Calculated properties

| formula | case | theory | remark | log10 of the equilibrium fractional coverage of the molecular (non-dissociated) precursor state at 250 °C, ignoring its reactions |
|---|---|---|---|---|
| dried amorphous SiO2 with 1.4 × 10¹⁴ free OH/cm² and strained, exposed surface Si | SiCl4 adsorbed, 1.45 nm² periodic slab, gas held at 10 Pa | transition-state theory on ωB97M-V//r2SCAN+rVV10 | not checked against measurements; one patch of a glass that a learned potential made; the slab has a lower form | -6.8 |
| bare W(110) | (cyclopentadienyl)tris(dimethylamido)hafnium adsorbed on a full inhibitor layer of octylphosphonic acid (bound by OctPO3H2 → PC8H18O3* + ½ H2; 5.4 per nm²), less one molecule per cell,, 1.48 nm² cell, gas at 10 Pa | transition-state theory on optB88-vdW//r2SCAN+rVV10 | not checked against measurements; the reference layer relaxed to a lower form; with estimated vibrations | -7.4 |
| a-Si3N4 with 4.3 NH2/nm² and 4.3 NH/nm² | bis(acetylacetonato)dioxomolybdenum adsorbed on a full inhibitor layer of acetic acid (bound by AcOH + NH2* → C2H3O2* + NH3; 4.3 per nm²), 1.16 nm² periodic slab, gas held at 10 Pa | transition-state theory on rev-vdW-DF2//r2SCAN+rVV10 | not checked against measurements; one patch of a glass that a learned potential made; the slab has a lower form; with estimated vibrations | -7.2 |